DFT results

Compound  Case  Functional  Remark  Quadrupole coupling C_Q of ⁷¹Ga [MHz]
glassy InGaZnO₄  Ga atom (bonded to 4 O; 3.35 Å from the defect) at an O vacancy (charge +2; the missing O was bonded to 2 In and 1 Zn; nearest metals In at 1.9 Å, In at 2.3 Å, Zn at 2.4 Å, Ga at 3.4 Å and Ga at 3.5 Å)  HSE06 on r2SCAN geometries  such values missed their lab check; a learned potential made the glass; includes a lasting rearrangement of the glass  -18.9